Q: What does a mean-field microkinetic model on optB88-vdW//rev-vdW-DF2 (worse than guessing on published processes) give for thermal ALD of PtSi on Si-terminated PtSi(011) (b < a < c setting) using sequential PtF₆, SiCl₄ and H₂ pulses (doses: 10 Pa for 2 s then 100 Pa for 10 s then 100 Pa for 10 s, with 5 s purges) (remark: this model missed its lab check; saturation is unsure, as dense layers rebuild the surface; no growth of PtSi; that may be false, as this functional puts deposition too far uphill; a gap in growth may be false, as a full layer can jam in the model)?
A: The net areal density of Pt atoms added per cycle at 200 °C is 0.00 atoms/nm² and the net areal density of Si atoms added per cycle at 200 °C is 0.00 atoms/nm².